| Compound | Symmetry | Case | Theory | Result | expt. |
|---|---|---|---|---|---|
| Rb₂Sn₂O₃ | R3̄m | - | an optimally tuned hybrid with spin-orbit coupling | calculated electronic band gap 2.31 eV | - |
| NaCu3Te2 | R-3m | - | DFT-r2SCAN | r2SCAN-calculated ε_inf 10.07 | - |
| NaScP₂Se₆ | P2/c | - | DFT-r2SCAN | V/N 27.1 Å³ per atom | - |
| calcium peroxide (CaO₂) | Pnma | - | DFT-r2SCAN | r2SCAN-calculated ε_inf 3.20 | - |
| Ba₃Mn₂Sb₂F₄ | I4/mmm | - | DFT-PBE | V/N 23.3 Å³ per atom | - |
| AcAlO₃ | Pm3̄m | - | DFT-r2SCAN | net magnetic moment μ 0.00 μB per atom | - |
| lanthanum cobaltite (LaCoO₃) | P1̄ | - | DFT-r2SCAN | spontaneous magnetization 0.41 T; FM stabilisation energy against the most favourable competing order 17 meV per magnetic atom | LaCoO3 (phase not stated): saturation moment per atom = 0.14 μB (film, 10 K, epitaxially strained on LSAT(111)) |
| Co₃PdH | Pm3̄m | - | DFT-PBE | maximum local magnetic moment 1.54 Bohr magnetons; spontaneous magnetization 1.18 T; Fermi-level spin polarization magnitude 66 %; FM stabilisation energy against the most favourable competing order 138 meV per magnetic atom | - |
| MgAuScS₃ | R3m | - | r2SCAN+rVV10 | formation energy per atom -1.44 eV/atom | - |
| CoTcF₆ | R3̄ | - | DFT-r2SCAN | net magnetic moment μ 0.00 μB per atom | - |
| Li₂ScVSn₂ | P3̄m1 | - | DFT-r2SCAN | formation energy per atom -0.42 eV/atom | - |
| Ni₂InRuO₆ | R3 | start: HSE06 | spin-polarised G0W0 from HSE06 | E(lowest unoccupied d) − E_CBM (G₀W₀/HSE06) 0.00 eV | - |
| CuHgO₂ | P2₁/c | - | DFT-r2SCAN | calculated density 9.42 g/cm3; formation energy ΔEcp relative to the most competing phases 42 meV/atom; cohesive energy per atom 3.05 eV/atom | - |
| NaMgSb | P4/nmm | - | DFT-r2SCAN | calculated density 3.41 g/cm3; formation energy ΔEcp relative to the most competing phases -118 meV/atom; cohesive energy per atom 2.44 eV/atom | - |
| KV₂O₄ | Pnma | - | r2SCAN+U | V/N 11.0 Å³ per atom | - |
| K₂FeH₅ | C2/m | - | DFT-r2SCAN | calculated density 2.12 g/cm3; cohesive energy per atom 2.37 eV/atom | - |
| As₃O₃Br₃ | P3̄1m | - | r2SCAN+D4 | calculated electronic band gap 2.90 eV | - |
| Mn3RhAl4 | P4/mmm | - | DFT-r2SCAN | V/N 13.7 Å³ per atom | - |
| AgHg₂GaO₄ | P2/m | - | DFT-r2SCAN | calculated density 8.90 g/cm3; formation energy ΔEcp relative to the most competing phases 186 meV/atom; cohesive energy per atom 2.98 eV/atom | - |
| Sr₂Lu₆O₁₁ | Fdd2 | - | DFT-HSE06 | calculated electronic band gap 4.84 eV | - |
| Sc₂Ir₅B₃ | P4/mbm | - | DFT-PBE | net magnetic moment μ 0.00 μB per atom | - |
| RbNaPb₂Se₃ | P1̄ | - | DFT-HSE06 | calculated minimum vertical gap between the valence and conduction bands 1.73 eV | - |
| Co₆Fe₃Si₃O₁₆ | C2 | - | DFT-r2SCAN | calculated electronic band gap 0.49 eV | - |
| TiTa2Os5 | P4/mmm | - | DFT-PBE | V/N 15.4 Å³ per atom | - |